YCu2GeSi [I4mm] by LDA (remark: doubtful: it includes the strain energy of another functional's geometry) → formation energy -0.62 eV atom⁻¹